Simulation summary

DFT (PBEsol) run on H/Si(110) at 1 ML coverage (one H atop each surface Si), band of the rock of CH3 bonded to Si (mixed with the antisymmetric Si-C stretch of CH3 bonded to Si; the 3rd highest in wavenumber of 3 such; 2 modes per cell) at the reacting site after the step Si-H* + SiMe3(NMe2) → Si-SiMe3* + HNMe2, lateral cell size 1.3 nm² (remark: the product may have lower forms) finished: mean harmonic wavenumber weighted by IR intensity = 665 cm⁻¹
r2SCAN+rVV10 run on (-111) facet of monoclinic HfO2 hydroxylated to 2.3 terminal and 2.3 bridging OH sites per nm², band of the rock of CH3 bonded to C (mixed with the twist of CH2 bonded to C and Zn; wag of CH2 bonded to C and Zn; the lower in wavenumber of 2 such; 2 modes per cell) at the reacting site after the step O-H* + ZnEt2 → O-ZnEt* + C2H6, lateral cell size 1.3 nm² (remark: such values missed their lab check in r2SCAN+rVV10; the product may have lower forms) finished: mean harmonic wavenumber weighted by IR intensity = 935 cm⁻¹, harmonic wavenumber ν̃ of the deuterated analogue (D instead of H) = 687 cm⁻¹
r2SCAN+rVV10 run on dried amorphous SiO2 with strained, exposed Si sites and 1.4 free OH/nm², band of the antisymmetric Hf-Cl stretch of Cl bonded to Hf (2 modes per cell) at the reacting site after the step O-H* + HfCl4 → O-HfCl3* + HCl, lateral cell size 1.5 nm² (remark: such values missed their lab check in r2SCAN+rVV10; one small patch, and a learned potential made the glass; the product may have lower forms) finished: mean harmonic wavenumber weighted by IR intensity = 395 cm⁻¹
DFT (r2SCAN) run on alpha-alumina (R-3c), C–H defect pair (C_Al–H_i), charge 0, C3 symmetry, local vibrational mode: the highest of 4, mainly a stretch of C-H finished: harmonic vibrational frequency = 3669 cm⁻¹, wavenumber ν̃ in the harmonic approximation for ²H on the defect's H site = 2691 cm⁻¹, harmonic LVM frequency (defect carbon as ¹³C instead of ¹²C) = 3659 cm⁻¹